First-principles data

At the the study of adsorption in HSE06 (starting from r²SCAN's structures) level, the (0001) trigonal In₂Ga₄O₉ surface [P3̄c1, no. 165] shows an adsorption energy of H by HSE06 of 0.34 eV.
According to the study of adsorption in HSE06 (starting from r²SCAN's structures), the (001) orthorhombic MoGa₂ surface [Fddd, no. 70] has an adsorption energy of H by HSE06 of -0.32 eV, an adsorption energy of S by HSE06 of -1.37 eV and an adsorption energy of H less that of S by HSE06 of 1.06 eV.